{"formula": "MoF2* → MoF* + F* on Mo(111)", "xc": "optB88-vdW//rev-vdW-DF2", "remark": "the same calculation in rev-vdW-DF2 missed its lab check", "reaction barrier measured from the adsorbed reactant [eV]": 0.28}
{"formula": "an isolated pair of neutral He and Mo atoms", "case": "lowest electronic state found, relative to the separate atoms", "xc": "scalar-relativistic MP2", "remark": "not checked against measurements", "V(r = 0.07 Å) [eV]": 9956.1, "V(r = 0.1 Å) [eV]": 5812.7, "V(r = 0.125 Å) [eV]": 4023.0, "V(r = 0.15 Å) [eV]": 2914.6, "V(r = 0.2 Å) [eV]": 1698.6, "V(r = 0.25 Å) [eV]": 1101.6}
{"formula": "Al–Pd pair (neutral atoms, isolated)", "case": "most stable electronic state found, E = 0 for the dissociated atoms", "xc": "scalar-relativistic r²SCAN", "remark": "not checked against measurements", "V(r = 1.8 Å) [eV]": -1.547, "V(r = 2 Å) [eV]": -2.961}
{"formula": "Mg3Pd", "sg": "P6_3cm", "case": "structure optimized with r2SCAN", "xc": "r2SCAN meta-GGA", "v_F (Fermi-surface average) [×10⁵ m/s]": 7.61}
{"formula": "NH2/H-terminated GaN(10-10), with one NH2 per surface Ga and one H per surface N", "case": "reaction N-GaMe2* + H → N-GaMe(CH2)* + H2 (hydrogen abstraction by a radical; following N-H* + GaMe3 → N-GaMe2* + CH4; the grafted Ga is bonded to one N and one NH2 of the surface), periodic surface cell, 0.99 nm²", "xc": "transition-state theory on HSE06-D3(BJ)//r²SCAN+rVV10", "remark": "not checked against measurements", "log10 of the gas-surface reaction rate in s⁻¹ per free site at a reactant gas pressure of 1 Torr and 100 °C": 2.7, "log10 of the gas-surface reaction rate in s⁻¹ per free site at a reactant gas pressure of 1 Torr and 200 °C": 3.1, "log10 of the gas-surface reaction rate in s⁻¹ per free site at a reactant gas pressure of 1 Torr and 300 °C": 3.5, "log10 of the gas-surface reaction rate in s⁻¹ per free site at a reactant gas pressure of 1 Torr and 400 °C": 3.7}
{"formula": "gas-phase electron-impact dissociative ionization TeH(NCO) + e⁻ → H⁺ + Te(NCO) + 2e⁻", "xc": "r²SCAN-D4//ωB97X-D3(BJ)", "remark": "not checked against measurements", "thermodynamic threshold energy at 0 K [eV]": 16.13}
{"formula": "cleavage of the Si–C bond in Si(OH)2F-CH2SiH3 (model cluster for SiC or SiCO) by aqueous HF2⁻", "case": "3 extra explicit H2O, [etchant] = 1 M, associative pathway", "xc": "ωB97M-V/SMD//B3LYP-D4", "remark": "this method missed its lab check", "maximum Gibbs energy rise from the reactants or any minimum to a later transition state at 25 °C [kJ/mol]": 135.0, "base-10 logarithm of the per-bond Eyring rate in s⁻¹ at 25 °C and an etchant concentration of 1 mol L⁻¹": -10.9, "dilute-limit log k at 25 °C (k = second-order Eyring rate constant per bond in M⁻¹ s⁻¹)": -10.9}
{"formula": "aqueous-phase ligand exchange equilibrium [In(H2O)6]³⁺ + CH4N2S ⇄ [In(CH4N2S)(H2O)5]³⁺ + H2O", "case": "ligand, in any protonation state: thiourea", "xc": "DLPNO-CCSD(T)/CBS//B3LYP-D4 plus ωB97M-V/SMD solvation with no outer waters", "remark": "the same calculation in ωB97M-V/SMD missed its lab check; the method's mean absolute error on like measurements is 9.5 log units", "log K for binding at 25 °C": 1.9}
{"formula": "IrH(PF3)2(ads) → IrH(PF3)(ads) + PF3(ads) on Ir(111)", "xc": "rev-vdW-DF2", "remark": "this method puts whole depositions too far uphill", "surface reaction energy ΔE, each adsorbate in its own cell [eV]": -0.07}
{"formula": "initially clean cubic TaN(100) after adsorption of 7.8 Cl atoms per nm²", "case": "reaction HCl(g) → Cl(surface) + 1/2 H2(g), 0.77 nm^2 surface supercell", "xc": "RPBE//r²SCAN+rVV10", "remark": "not checked against measurements; r2SCAN+rVV10's magnetism here may be an artefact; the starting surface has a lower form", "mean energy change of the reaction on going from zero to this coverage [eV]": -1.17}
{"formula": "amorphous In-Ga-Zn-O (In:Ga:Zn = 1:1:2)", "case": "Zn atom (neighbours O at 1.89, 2.04 and 2.09 Å; nearest metal Zn at 2.56 Å; 2.07 Å from the defect) at an O vacancy (charge +1; the missing O was bonded to 1 In, 1 Ga and 2 Zn; nearest metals Zn at 1.8 Å, Zn at 2.1 Å, In at 2.1 Å, Ga at 2.4 Å and Zn at 3.5 Å)", "xc": "r2SCAN meta-GGA", "remark": "not checked against measurements; a learned potential made the glass; it may ionize in a larger cell; the isotropic part lacks core polarization; this form is never the stable one in HSE06", "Fermi contact term a_iso for ⁶⁷Zn [MHz]": 194, "principal value of A(⁶⁷Zn) with the smallest magnitude [MHz]": 183, "⁶⁷Zn hyperfine principal value (intermediate in magnitude) [MHz]": 187, "⁶⁷Zn hyperfine coupling A_zz (largest-magnitude principal value) [MHz]": 212}
{"formula": "Ge(100) 2×1 with both atoms of every dimer bearing one Cl", "case": "etch step (*Ge)2(*GeCl)GeCl + H(g) → (*Ge)2GeHCl + *GeCl• (H• breaking the Ge-Ge dimer bond), 1.28 nm^2 surface supercell", "xc": "RPBE//r²SCAN+rVV10", "remark": "not checked against measurements; the radical is already chemically bound", "adsorption energy E_ads prior to reaction, with negative values for exothermic adsorption [eV]": -0.37}
{"formula": "an O vacancy holding one H in amorphous In-Ga-Zn oxide (In:Ga:Zn = 4:2:3)", "case": "17 sampled sites that can trap electrons, Fermi level at the conduction band minimum", "xc": "HISS", "remark": "a learned potential made the glass; not checked against measurements", "proportion of sites with a stable charge of +1 [%]": 100}
{"formula": "Si(111) with one H on each top Si atom", "case": "etch step (*Si)2Si(OH)2 + H2O(g) + H2O(g) → (*Si)Si(OH)3 + *SiH + H2O(g) (H2O breaking the Si-Si back bond, with a second H2O as the proton's relay; once the site has reacted with 1 H2O), 1.15 nm^2 surface supercell", "xc": "r²SCAN+rVV10", "remark": "other bonds change too", "zero-point correction to the activation barrier (from an intermediate) [eV]": 0.03, "ZPE correction to the transition-state energy (vs. separated reactants) [eV]": 0.16, "ZPE(separated products) − ZPE(separated reactants) [eV]": 0.01}
{"formula": "As on In's site in free-standing monolayer InSe", "xc": "dielectric-dependent range-separated hybrid r²SCAN", "remark": "a charge is only barely stable", "ground-state charge for electron chemical potential at midgap [e]": 0.00, "upper end of the range of stable charges [e]": 2, "smallest stable q (signed) [e]": -2}
{"formula": "OH substituting for Te in freestanding monolayer 2H-MoTe2", "xc": "rev-vdW-DF2", "remark": "the same atoms are lower as another defect; not checked against measurements", "formation energy when neutral (from O2 gas, H2 gas and solid Te) [eV]": -1.07}